The etch step *RuO3 + *O → RuO4(g) (the Ru is an adatom, and takes O from the terrace) on Ru(10-10) with 1.1 O per nm² on its terrace (0.92 nm² cell) was studied in r2SCAN+rVV10 (remark: not checked against measurements; its electronic state is in doubt; r2SCAN+rVV10's magnetism here may be an artefact), where its reaction energy to the adsorbed products, before desorption equals 0.08 eV and its E_des of the gaseous product equals 7.76 eV. An In atom (neighbours O at 2.08, 2.11, 2.13, 2.31 and 2.41 Å; H at 1.94 Å; nearest metal In at 3.12 Å; 1.94 Å from the defect) at an O vacancy holding two H (charge +2; as one H on metal and a hydroxyl; the missing O was bonded to 3 In and 1 Ga; nearest metals In at 2.1 Å, In at 2.2 Å, Ga at 2.4 Å, In at 2.4 Å and Ga at 3.7 Å) in amorphous In-Ga-Zn oxide (In:Ga:Zn = 3:2:1) was studied in HSE06 on r2SCAN geometries (remark: such values missed their lab check, which had only other elements; a learned potential made the glass), where its ¹¹⁵In quadrupole coupling C_Q (eQV_zz/h) equals 353 MHz and its quadrupolar asymmetry equals 0.35. The ligand transfer O* + TaF5 → O-TaF4* + F*, which hands F to a top Zn atom (originally bonded to 3 O) on wurtzite-type ZnO(10-10), clean surface (1.34 nm² cell) was studied in r2SCAN+rVV10 (remark: the saddle may be that of another motion), where its TS Bader partial charge on the reacting Zn atom equals 1.33 e, its TS Bader partial charge on the reacting O atom equals -1.31 e, its TS Bader partial charge on the reacting Ta atom equals 3.19 e and its TS Bader partial charge on the reacting F atom equals -0.76 e. The Ir_Al defect in cubic Al8SbAs7 (space group F-43m) (an ordered alloy, on the 16e site with 3 As + 1 Sb neighbours at a mean 2.49 Å) was studied in DD-RSH-CAM, where its minimum Ir–As interatomic distance in charge state +2 equals 2.37 Å, its distance of the Ir atom from the lattice site, charge +2 equals 0.07 Å, its minimum Ir–As interatomic distance in charge state +1 equals 2.38 Å, its distance of the Ir atom from the lattice site, charge +1 equals 0.09 Å, its minimum Ir–As interatomic distance in charge state 0 equals 2.38 Å and its distance of the Ir atom from the lattice site, charge 0 equals 0.23 Å.